Computed values

N on O's site with added H near the interface of amorphous SiO2 on amorphous InGaZnO4, 1.1 Å into the amorphous InGaZnO4 from interface 2 by HISS (remark: one site in one model; a metastable level in HSE06; the glass itself may hold the carrier; the passivant doesn't stay bonded at the defect; the defect moves or rebonds away from this site; includes a wider rearrangement of the stack; an unsure charge correction; its depth differs with its charge; the same calculation in HSE06 missed its lab check) => transition level above valence band of amorphous InGaZnO4 (+5/+4) 2.96 eV
wurtzite ZnO (P63mc), point defect P_O, charge 0, Cs symmetry, local vibrational mode: the 3rd highest of 3, in a phonon gap by r2SCAN (remark: its lab check passed, but had no case like this; may depend on the cell's size and k-points) => harmonic wavenumber 324 cm-1
SiMe3(NHSiMe3) adsorbed on chlorinated monoclinic HfO2(-111), with 2.3 terminal Cl and 6.9 bridging Cl per nm², coverage 0.76 per nm², intact by rev-vdW-DF2//r2SCAN+rVV10 (remark: not checked against measurements) => adsorption energy (negative if bound) -0.53 eV
gas-phase dissociative ionization e⁻ + ZnCl(NMe2) → ZnCl + NMe2⁺ (rearranged) + 2 e⁻ by PBE0-D3(BJ)//ωB97X-D3(BJ) (remark: not checked against measurements) => thermochemical threshold energy at 0 K 8.56 eV
Hf(HCl)Cp(NH)Cl2 adsorbed on Hf/N-terminated HfN(100) by r2SCAN+rVV10//rev-vdW-DF2 (remark: the same calculation in rev-vdW-DF2 missed its lab check; an adsorbate's ring lies on the surface, and has nearly left its metal; some starts fell apart, so it may be short-lived) => formation energy (against Hf(s), CH4(g), HCl(g), NH3(g) and H2(g)) -2.93 eV
aqueous conversion of [Cd(C2H7NO)(OH)(H2O)4]⁺ (octahedral, singlet, ligand bound by 1 amine N, protonated at alcohol O) to [Cd(C2H7NO)(OH)(H2O)]⁺ (tetrahedral, singlet, ligand bound by 1 alcohol OH and 1 amine N, protonated at coordinated alcohol O), balanced by liquid water; ligand, in any protonation state: ethanolamine by ωB97M-V/SMD//B3LYP-D4 with no outer waters (remark: not checked against measurements) => standard Gibbs energy change at 25 °C -8.7 kJ/mol
slab model of the tetragonal Hf0.5Zr0.5O2 (100) surface (P42/nmc, free-standing, 8 cation layers), indexed on a 3.6 × 3.6 × 5.2 Å cell, Hf and Zr in alternate planes, with 3 HF taken up on each face per 37 Å² cell by PBEsol on r2SCAN+rVV10 geometries (remark: not checked against measurements; it may have no barrier to the lower form; only metastable) => surface energy (mean of both faces, relative to the crystal and free HF at 0 K) -0.84 J/m², energy relative to the bulk monoclinic (P21/c) phase and free HF at 0 K -137.5 meV per cation
H/Ge(111) at a coverage of one H on every top-layer Ge atom, etch step (*Ge)2GeF2 + HF(g) + H2O(g) → (*Ge)GeF3 + *GeH + H2O(g) (HF breaking the Ge-Ge back bond, with H2O as the proton's relay; once the site has reacted with 1 HF), 1.25 nm² cell by rev-vdW-DF2//r2SCAN+rVV10 (remark: r2SCAN+rVV10 missed its lab check on barriers; a lower path may exist) => activation barrier (from the adsorbed state) 1.84 eV, transition-state energy (relative to the separated reactants) 0.91 eV, reverse barrier (from the adsorbed products) 1.11 eV
gaseous Ti(NHMe)(NMe2)3, name: tris(dimethylamido)(methylamido)titanium by r2SCAN-D4//ωB97X-D3(BJ) (remark: not checked against measurements) => vertical ionization energy 6.90 eV, adiabatic ionization energy 6.52 eV, adiabatic electron affinity 0.08 eV, anion vertical detachment energy 0.52 eV
reaction Zn(iPr-amd)(C2H5)* → Zn(iPr-amd)* + C2H5* on Co(0001), iPr-amd: N,N'-diisopropylacetamidinate by rev-vdW-DF2 (remark: this method puts whole depositions too far uphill) => reaction energy (each species adsorbed separately) -0.22 eV
CH3CH(CH3)OH adsorbed on Ru(0001) already carrying 5.9 Cl adatoms per square nanometre, 1.02 nm² cell by RPBE//rev-vdW-DF2 (remark: the same calculation in rev-vdW-DF2 missed its lab check on clean surfaces) => adsorption energy (negative if bound) 0.07 eV, change in adsorption energy from the clean surface (positive if weaker) 0.09 eV
Mo monomer on a monolayer of Pd strained pseudomorphically to Cu(111) by r2SCAN+rVV10 (remark: a lower site may have been missed; the adatom is metastable, as it's lower once it enters or rearranges the surface; the adatom is partly embedded, or the surface buckles under it; the added element's arrangement is assumed) => height above the clean surface's outermost atom (at its lowest site) 2.05 Å, Bader charge (at its lowest site) 0.82 e, magnitude of its Hirshfeld spin moment (at its lowest site) 2.51 μB
amorphous oxide of In and Zn in the atomic ratio 2:1, O atom (bonded to 2 In and 2 Zn; 2.60 Å from the defect) at an O vacancy holding two H (charge 0; as two H on metals; the missing O was bonded to 4 In; nearest metals In at 2.1 Å, In at 2.3 Å, In at 2.4 Å, In at 2.8 Å and Zn at 3.7 Å) by HSE06 on r2SCAN geometries (remark: such values missed their lab check; a learned potential made the glass) => quadrupole coupling C_Q of ¹⁷O 3.30 MHz
initially bare α-quartz SiO2(0001), closed by siloxane bridges, after adsorbing 4.9 HF per nm², removal of one surface atom as H2O(g), 1.44 nm² cell by r2SCAN+rVV10 (remark: not checked against measurements; a rebuilt layer, which a real surface needn't reach; an upper bound) => removal energy (at the easiest site found, with any ligands taken from the surface) 1.51 eV
an O vacancy in amorphous In-Mg oxide (In:Mg = 5:1) by DD-PBE0 (remark: a learned potential made the glass; leaves out levels buried in the valence band; some of its traps are shallow in r2SCAN, and may ionise in a larger cell) => standard deviation over sites of the filled Kohn-Sham defect level (charge 0) 0.37 eV
bixbyite Sc2O3, Zr_Sc–H_i, charge 0, C1 symmetry, local vibrational mode: the 2nd highest of 3 by RPBE at r2SCAN's lattice => harmonic wavenumber (80-site cell, one k-point) 1294 cm-1